Computed values

[DFT (r2SCAN)] Y3GdO6 (C2, monoclinic): bulk modulus B = 147 GPa
[r2SCAN+U] MnZnF4 (Pnc2, orthorhombic): bulk modulus B = 94 GPa